PBEsol gives the band of the O-H stretch of weakly hydrogen-bonded OH bonded to Hf and Si (one mode per cell) at the reacting site after the step O-HfCl3* + iPrOH → O-HfCl2(OiPr)* + HCl (earlier: HfCl4 binds at O-H and loses Cl as HCl) on α-cristobalite SiO$_2$(101) surface with 4.9 single silanol groups per nm² (1.6 nm² cell) (remark: such values missed their lab check in r2SCAN+rVV10; another conformer than in r2SCAN+rVV10; the product may have lower forms) a vibrational frequency in the harmonic approximation of 3306 cm⁻¹.